According to optB88-vdW//rev-vdW-DF2, the reaction Ru(Me-amd)2(CO)2(g) + 10 N2O(g) → Ru(s) + 6 CO2(g) + 4 HCN(g) + 7 H2(g) + 10 N2(g) (Me-amd: N,N'-dimethylacetamidinate) (remark: this method missed its lab check, putting depositions too far uphill) has a reaction energy (electronic) of -16.53 eV, a Gibbs free energy of reaction at 200 °C and 1 bar partial pressure of each gas of -29.11 eV, a Gibbs free energy of reaction at 300 °C and 1 bar partial pressure of each gas of -31.28 eV and a Gibbs free energy of reaction at 400 °C and 1 bar partial pressure of each gas of -33.48 eV.
At the r2SCAN level, polar orthorhombic (Pca21) ZrO2 with La on 6.25% of the cation sites, Ge on 3.12% of the cation sites and compensating vacancies on 1.56% of the O sites (stress-free, one quasi-random Zr29La2GeO63 cell) (remark: not checked against measurements) shows a mean electronic dielectric constant of 4.94.
At the r2SCAN level, an O atom (bonded to 2 In and 1 Ga; 3.87 Å from the defect) at an O vacancy (charge +2; the missing O was bonded to 1 In and 2 Ga; nearest metals Ga at 1.9 Å, Ga at 2.0 Å, In at 2.6 Å, In at 3.0 Å and Zn at 3.5 Å) in low-density amorphous structure of InGaZnO4 at 5.24 grams per cubic centimetre (remark: such values missed their lab check; a learned potential made the glass) shows a ¹⁷O C_Q of 4.04 MHz and an electric-field-gradient (EFG) asymmetry η of 0.64.
At the PBEsol on rescaled r2SCAN geometries level, an unsupported 1.83-nm-thick nanosheet with (111) faces, made of TiN (titanium(III) nitride) (No. 225) (15-atomic-layer slab, Ti termination on both surfaces, 300 K, current ∥ [1-21]) (remark: not checked against measurements) shows a ballistic conductance per unit width G/W of 14.7 G₀/nm, a Sharvin conductance per unit area of 0.627 ×10¹⁵ S/m², a conductance per unit cross section relative to bulk in the ballistic limit of 0.484, a conductivity relative to bulk at the same constant relaxation time of 0.265 and a percentage of ballistic conductance carried by majority-spin electrons of 42 %.
According to PBE0-D3(BJ)//ωB97X-D3(BJ), the reaction SiFCl2(g) + e⁻ → SiCl2⁺(g) + F⁻(g) + e⁻ (remark: not checked against measurements) has a 0 K thermochemical threshold energy of 10.87 eV.
According to r2SCAN+rVV10, GaN in the flat-layer P6_3/mmc-type hexagonal structure (planarity imposed), with Mg on 25% and Hf on 25% of cation sites (zero pressure, one Ga24Mg12Hf12N48 SQS) has a unit-cell volume per cation site of 23.95 Å³ and a c/a ratio of 1.293.
According to PBEsol, polar orthorhombic (Pca21) ZrO2 with La on 3.12% of the cation sites and Nb on 3.12% of the cation sites (stress-free, one quasi-random Zr30LaNbO64 cell, lowest unconstrained path found for polarization reversal in 32 formula units) (remark: not checked against measurements) has a ΔE_sw (switching barrier) of 29.5 meV per formula unit.
At the scalar-relativistic r2SCAN level, an isolated pair of neutral Mn and Hg atoms (lowest electronic state found, classical scattering by the repulsive part of the potential, by centre-of-mass energy) (remark: not checked against measurements) shows a σ_m at 100 eV of 4.66 Å², a σ_m at 300 eV of 2.87 Å², a σ_m at 1000 eV of 1.61 Å² and a σ_m at 3000 eV of 0.890 Å².